First-principles data

Formula, Symmetry, Method, ΔHf [eV/atom]
Cs4HSeBr, I4mm, r2SCAN+rVV10, -1.2
Hf5S8, C2/m, r2SCAN, -1.7
monoclinic Os4Sr11O24, C2/c, r2SCAN, -2.4
tetragonal PdIr2Ta, P4/mmm, r2SCAN, -0.6
cubic FeCuF6, Fm-3m, r2SCAN+U, -2.1
tetragonal Cu9Pt2Pd, P4/mmm, r2SCAN, -0.1
orthorhombic BiSnK2, Pbcm, r2SCAN+rVV10, -0.5
C14H15Br2NO, P-1, r2SCAN+rVV10, -0.1